Simulation summary

Cd1 Cu2 Ge1 Te4 [I$\bar{4}$2m, #121]; HSE06 (remark: doubtful); theoretical widest gap near the Fermi level: 0.709 eV